Calculated properties

When lithium tantalum niobium oxide (Li2TaNbO6) (space group No. 83) is calculated with BLYP+U (remark: doubtful), the hole mass (harmonic mean over directions) is 1.918 m_e.

When potassium scandium titanium oxide (KScTi2O6) (space group No. 225) is calculated with mBJ, the calculated band gap is 1.66 eV.